Compound & Symmetry & Case & Functional & Remark & Result & experiment \\
\hline
Ga$_2$TeSe & - & neutral Te monovacancy (VTe) in a sheet, 32-atom simulation cell & HISS & - & computed largest gap near E$_F$ 1.754 eV; computed occupied-unoccupied gap 1.754 eV & - \\
sodium azide (NaN$_3$) & R$\bar{3}$m & (10$\bar{1}$0) surface, 8.4 Å thin film & LAK & doubtful: it includes the strain energy of another functional's geometry & surface energy per unit area 0.50 J/m2 & - \\
Rb$_2$GeAs$_2$ & Ibam & neutral Rb monovacancy (VRb), 30-atom simulation cell & r²SCAN & doubtful: the moment doesn't fit the electron count, so bands are partly filled on this k-mesh & total spin moment m$_s$ of the cell 0.880 μ_B; maximum site-projected spin moment 0.088 μ_B & - \\
Y2Pd4GaSn3 & P-4m2 & neutral Pd vacancy (site 3 of 3), 30-atom cell & r²SCAN & - & average outward breathing displacement of the defect's nearest neighbours -0.245 Å; maximum displacement of a host atom from its unrelaxed position 0.464 Å & - \\
Ga$_2$Au$_4$Mg$_2$Sr$_3$ & P$\bar{3}$m1 & neutral Sr monovacancy (VSr) (next to 6 Au and 6 Ga), 44-atom simulation cell & optB88-vdW & - & D(E) averaged from about 0.4 eV below to about 0.4 eV above E$_F$ 0.515 states/eV per atom & - \\
GaNb$_3$C$_2$ & P6$_3$/mmc & Zn at the Ga position (ZnGa), on 1 of 8 sublattice sites & HSE & doubtful: the cell isn't fully relaxed & D(E) averaged from about 0.4 eV below to about 0.4 eV above E$_F$ 0.233 states/eV per atom & - \\
marcasite-type osmium ditelluride (1 0 0) surface & - & 21.1 Å thin film & LDA & doubtful: it includes the strain energy of another functional's geometry & surface energy per unit area 2.03 J/m2 & - \\
Sr2Cu & I4/mcm & Ni substituting for Cu, 1 in 8 & r²SCAN & - & lattice parameter a 7.640 Å; unit-cell parameter c 7.212 Å; average of the 10 shortest interatomic distances from the doping site 3.321 Å; relative variation of the volume per atom -1.226 % & - \\
Ni5SbGe2S8 & I-4m2 & far pair & r²SCAN+SOC & - & D(E) averaged from about 0.4 eV below to about 0.4 eV above E$_F$ 0.676 states/eV per atom & - \\
BaAu2ZnIn & I-4m2 & (100) surface, 4.5 Å film & r²SCAN & - & workfunction 3.08 eV & - \\
GaCuLaMg & F$\bar{4}$3m & Cd at the Mg position (CdMg), on 1 of 8 sublattice sites & PET-OMAD-S (machine-learned potential) & - & substitution energy E$_{sub}$ 0.06 eV & - \\
Al$_5$Ni$_2$RuTi$_2$ (1 1 0) surface & P4/mmm & 4.1 Å thin film & HSE & doubtful: it includes the strain energy of another functional's geometry & surface energy per unit area 1.86 J/m2 & - \\
ZnSiSbAs & I2$_1$2$_1$2$_1$ & - & HSE & - & computed band gap E$_g$ 1.06 eV & - \\
Zr2Cu & I4/mmm & (110) surface, 4.5 Å film & r²SCAN & - & computed band gap E$_g$ 0.00 eV & bulk Zr2Cu (I4/mmm): band gap = 0 eV (a metal, no gap) \\
Al$_5$Ni$_4$Rh & P4/mmm & - & MACE-MPA-0 (machine-learned potential) & - & softest optical mode frequency at q = 0 (negative if unstable) 83.10 cm^-1 & - \\
Sr2In3Bi2 & C2/m & (110) surface, 9.5 Å film & HSE & - & computed band gap E$_g$ 0.00 eV & - \\